DFT results

compound  symmetry  system  method  result  experiment
Rb2PbHgI6  P1  -  r2SCAN+rVV10  average QTAIM charge of Rb 0.85 e; average QTAIM charge of Pb 0.96 e; average QTAIM charge of Hg 0.43 e; average QTAIM charge of I -0.51 e  -
Mn2Sn  Pnma  -  r²SCAN  N(E_F) 0.68 per eV per atom  -
Hf6Co5Rh  C2/m  -  r²SCAN  enthalpy of formation -0.41 eV/atom  -
K2Hf2O5  Pnna  -  r2SCAN with spin–orbit coupling  electronic band gap at the r2SCAN+SOC level 5.01 eV  -
WRhIr  P21/m  Ir-193 Mossbauer data  r²SCAN  Ir isomer shift relative to Ir metal 0.87 mm/s  -
Er3Al5O12 garnet  -  -  r²SCAN  shear modulus μ 117 GPa; Young modulus 293 GPa; Poisson's ratio 0.25; crystal density 6.48 g cm⁻³; inverse volume compressibility 194 GPa; universal anisotropy 0.00  density = 6.397 g/cm³ (garnet)
MgAsS3  C2/m  -  r2SCAN+rVV10  ΔE_hull 66 meV atom⁻¹; crystal binding energy relative to isolated atoms 3.52 eV/atom; crystal density 2.98 g cm⁻³  -
Na3LaHo2Se6  C2/m  -  r2SCAN+rVV10  shortest Ho–Se bond length 2.86 Å; shortest Na–Se bond length 2.94 Å; shortest La–Se bond length 2.98 Å  -